N on O's site in amorphous In-Ga oxide (In:Ga = 1:5), at an O site originally bonded to Ga at 1.84 Å, Ga at 1.84 Å, Ga at 1.92 Å, Fermi level at the conduction band minimum, against ½N2 and ½O2
functional: DD-PBE0
remark: a learned potential made the glass; not checked against measurements, and a related check on crystals missed; one site in one model
formation energy (charge -1): 2.62 eV

interstitial H near the interface of GeO2 on Ge(001), 2.4 Å into the amorphous GeO2 from interface 1, bonded to 1 O at charge +1, bonded to 1 O at charge -1, Fermi level at the VBM of Ge, against H2 molecules
functional: HSE
remark: one site in one model; the H stays a proton, with its electrons on the stack's own atoms; not checked against measurements
formation energy (charge 0): -0.21 eV
formation energy (charge -1): -0.19 eV

RuH₂(PF₃)₂ on the (0001) surface of ruthenium
functional: optB88-vdW//rev-vdW-DF2
remark: the same calculation in rev-vdW-DF2 missed its lab check; a ligand is bound by another atom than usual
formation energy (against Ru(s), HF(g), PH3(g) and H2(g)): -5.84 eV

CH₃N(CH₂)CH₂C(CH₂)O on the (111) surface of copper
functional: optB88-vdW//rev-vdW-DF2
remark: the same calculation in rev-vdW-DF2 missed its lab check
formation energy (against CH4(g), H2O(g), NH3(g) and H2(g)): 5.76 eV

Ta(CH3NCH2)(N(CH3)2)4 adsorbed on Si-terminated TaSi2(10-12)
functional: optB88-vdW//rev-vdW-DF2
remark: the same calculation in rev-vdW-DF2 missed its lab check
formation energy (against Ta(s), CH4(g), NH3(g) and H2(g)): 6.87 eV

SiF adsorbed on Si-terminated MnP-type RhSi(011) (axes b < a < c)
functional: r2SCAN+rVV10//rev-vdW-DF2
remark: the same calculation in rev-vdW-DF2 missed its lab check
formation energy (against HF(g), SiH4(g) and H2(g)): -1.86 eV

Ni(tmeda)Cl adsorbed on Al/Ni-terminated NiAl(110), tmeda: tetramethylethylenediamine
functional: optB88-vdW//rev-vdW-DF2
remark: the same calculation in rev-vdW-DF2 missed its lab check; some starts fell apart, so it may be short-lived
formation energy (against Ni(s), CH4(g), NH3(g), HCl(g) and H2(g)): 3.31 eV

atomic H coadsorbed with a pre-existing I adlayer (6.3 atoms nm⁻²) on Si-terminated CoSi₂(111), cell cross-section 1.12 nm^2
functional: RPBE//rev-vdW-DF2
remark: the same calculation in rev-vdW-DF2 missed its lab check on clean surfaces; the layer rearranges into a lower form than its reference
formation energy (against H2(g)): -0.13 eV
change in adsorption energy from the clean surface (positive if weaker): 0.14 eV

Ti(CH3CH(CH3)O)4(NH2) adsorbed on N/Ti-terminated TiN(100)
functional: optB88-vdW//rev-vdW-DF2
remark: the same calculation in rev-vdW-DF2 missed its lab check
formation energy (against Ti(s), CH4(g), H2O(g), NH3(g) and H2(g)): -1.39 eV

CH3NHCH adsorbed on W(110)
functional: RPBE//rev-vdW-DF2
remark: the same calculation in rev-vdW-DF2 missed its lab check
formation energy (against CH4(g), NH3(g) and H2(g)): 1.94 eV

interstitial O₂ in low-density a-InGaZnO₄ (5.24 g/cm³), void-adjacent site where it sits as triplet O₂ in charge state 0, neither O bonded to a metal, E_F at the CBM, relative to O₂ gas
functional: DD-PBE0
remark: a learned potential made the glass; not checked against measurements, and a related check on crystals missed; without dispersion; one site in one model; includes a lasting rearrangement of the glass
formation energy (charge -1): -0.84 eV
formation energy (charge -2): -2.31 eV

F on O's site in amorphous In-Ga-Zn oxide (In:Ga:Zn = 1:3:2), at an O site originally bonded to Ga at 1.86 Å, Ga at 1.89 Å, In at 2.19 Å, Fermi level at the conduction band minimum, against ½F2 and ½O2
functional: HISS
remark: a learned potential made the glass; not checked against measurements; one site in one model
formation energy (charge +1): 0.19 eV

Pt(acac) adsorbed on Si-terminated PtSi(011) (axes b < a < c), acac: acetylacetonate
functional: RPBE//rev-vdW-DF2
remark: the same calculation in rev-vdW-DF2 missed its lab check
formation energy (against Pt(s), CH4(g), H2O(g) and H2(g)): 5.40 eV

one added water molecule (whole or as two hydroxyls) in amorphous Ga-Zn oxide (Ga:Zn = 5:1), at a site beside a void where it rests at charge 0 as two hydroxyls, with O bonded to Ga at 1.91 Å, Zn at 2.08 Å, and O bonded to Ga at 1.95 Å, Zn at 2.08 Å, Ga at 2.09 Å, Fermi level at the conduction band minimum, against water vapour
functional: HSE
remark: a learned potential made the glass; not checked against measurements, and a related check on crystals missed; without dispersion; one site in one model
formation energy (charge 0): -0.46 eV

adsorbed AlClF on Al-terminated RuAl(100)
functional: RPBE//rev-vdW-DF2
remark: the same calculation in rev-vdW-DF2 missed its lab check
formation energy (against Al(s), HCl(g), HF(g) and H2(g)): -2.84 eV

Rh(CH3C(CH2)CH3)Cl2 adsorbed on Al/Rh-terminated RhAl(110)
functional: r2SCAN+rVV10//rev-vdW-DF2
remark: the same calculation in rev-vdW-DF2 missed its lab check; some starts fell apart, so it may be short-lived
formation energy (against Rh(s), CH4(g), HCl(g) and H2(g)): 0.95 eV